DFT results

formula	symmetry	case	theory	remark	result	experiment
InGaSe2	P-3m1	-	PBE+D3(BJ)	-	calculated energy band gap 0.41 eV	-
silica	-	(100) slab, ~8 Å thick, outermost O replaced by S	PBEsol+D3(BJ)	-	calculated energy band gap 0.59 eV	-
tetragonal TiNbN2	I41/amd	(001) facet, 8.6 Å thick layer	PET-OMAD-S (machine-learned potential)	-	surface energy γ 1.09 J m-2	-
GeSi4C	Imm2	-	LDA	-	DOS within ~0.4 eV of EF 0.084 states/eV per atom	-
trigonal MoSeTe	P-3m1	free-standing 2D crystal, 1 ML	PBE0@PBE	doubtful	ionization potential 6.01 eV	-
FeCoNi2	Pmm2	(110) surface, 4.1 Å film	PBE	-	mean NN distance 2.410 Å; separation of the film's two opposite outermost atomic planes 2.034 Å; separation of the closest pair of atoms 2.386 Å	-
monoclinic Tl2Ga2SeTe2S	Pm	-	PET-OMAD-S (machine-learned potential)	-	V/N 27.1 Å³ per atom	-
Cr2Ti2HfZrN6	C2	-	MACE-MPA-0 (machine-learned potential)	-	vt (polycrystal) 3.539 km/s; Debye temperature (elastic) 545.2 K	-
monoclinic HfSnSe4	C2/m	-	PBE+D3(BJ)	-	V/N 25.1 Å³ per atom	-
CeMo2CSi2	Cmmm	La substituting for Ce, under +1% of biaxial strain in the (110) plane (on the ordered crystal's own axes), 1 in 4	PET-OMat-S (machine-learned potential)	-	substitution energy 0.18 eV	-
trigonal Al2InGa3Sb6	P31m	-	PBEsol	-	cell parameter a 7.560 Å; unit cell dimension c 7.197 Å; density ρ 5.167 g cm⁻³; mean NN distance 2.664 Å; separation of the closest pair of atoms 2.642 Å	-
rhombohedral Si5CGe4	R3m	(11-20) facet, 5.6 Å thick layer	LDA	-	E_vac − EF 4.80 eV	-
tetragonal hafnium oxide	-	(100) facet, 5.4 Å thick layer	revPBE	-	E_vac − E_CBM 2.14 eV	HfO2 (phase not stated): electron affinity 2.5 eV
orthorhombic WMo	Cmmm	(010) facet, 11.3 Å thick layer	PBE	-	mean NN distance 2.689 Å; separation of the film's two opposite outermost atomic planes 8.827 Å; separation of the closest pair of atoms 2.675 Å	-
monoclinic Na6ZnGe2	C2/m	(010) facet, 10.4 Å thick layer	r²SCAN	-	calculated energy band gap 0.00 eV	-
cubic Li3SbTe4	P-43m	neutral V_Li defect, 32-atom cell, chemical potentials of the pure elements	PET-OMat-S (machine-learned potential)	-	formation enthalpy 2.39 eV	-
tetragonal Pt5InAs	P4/mmm	Hg_In defect, 1/4 substitution	PBE	-	DOS within ~0.4 eV of EF 0.277 states/eV per atom	-
CuAu-I ordered InGaAs2	P-4m2	Cd_Ga defect, 1/8 substitution	LDA	doubtful: it includes the strain energy of another functional's geometry	substitution energy 0.93 eV	-
Zn2GeSiN4	Pc	Al substituting for Zn (site 2 of 2), 25% Al	r2SCAN+D3(BJ)	-	calculated widest DOS gap near the Fermi level EF 2.946 eV; calculated energy gap between occupied and unoccupied states 0.000 eV	-
β-Y2Si2O7	C2/m	(110) surface, 16.3 Å film	PBEsol	-	E_vac − E_CBM 2.14 eV	-
monoclinic Ti3Mo3Al11Ga	Cm	distant pair	SCAN	doubtful: the cells may differ in a second way, such as a distortion that only some of them made, so their differences needn't come from the stated change	DOS within ~0.4 eV of EF 0.569 states/eV per atom	-
Ce3HfO8	Pm-3m	-	PBEsol	-	density ρ 8.082 g cm⁻³; mean NN distance 2.248 Å; cell parameter a 5.305 Å; Ce–neighbour distance averaged over the 8 closest atoms 2.323 Å; Hf–neighbour distance averaged over the 8 closest atoms 2.224 Å	-
paraguanajuatite (bismuth selenide)	-	-	r2SCAN+D3(BJ)	-	direction-averaged hole mass mh (harmonic mean) 0.282 m₀	hole mass 0.12 m_e
trigonal HgZnSeTe	P3m1	neutral Hg_i defect, 36-atom host supercell	r²SCAN	-	largest displacement magnitude among host-lattice atoms 0.222 Å	-